Crystal & Symmetry & Case & Functional & Computed smallest direct gap [eV] \\
\hline
GaInPAs & P3m1 & -2.4% (0001) biaxial strain & r²SCAN & 0.349 \\
Na2CO3 & C2/m & - & r²SCAN & 4.959 \\
W2Se3Te & P3m1 & +2% (0001) biaxial strain & GGA-PBE & 0.939 \\
SiGe5N8 & I-4 & -2% (001) biaxial strain & HSE06@PBE & 3.702 \\